a (110)-oriented Hg2 Se1 Te1 surface [Pmc2_1] (3.9 Å film) was studied in PET-MAD-S 1.6 (machine-learned potential), where its surface energy per unit area equals 0.15 J/m². Within DFT-PBEsol, Si_Sb (next to 1 Al and 3 In) in Al3 As3 In2 Sb2 [Cm] (1 in 6) (remark: doubtful: the moment doesn't fit the electron count, so bands are partly filled on this k-mesh) is found to have a theoretical ε(lowest unoccupied) − ε(highest occupied) of 0.000 eV.